Calculated properties

Hf4ZrN5 in I4/m, (001) surface
functional: r²SCAN
remark: on (001), N next to Hf, H to N
r²SCAN co-adsorption energy of adjacent NH3 fragments: -0.31 eV

orthorhombic LuCoGa(101) surface in Pnma, No. 62
functional: r²SCAN
remark: on (101), next to Co and Lu
r²SCAN co-adsorption energy of adjacent NH3 fragments: -2.52 eV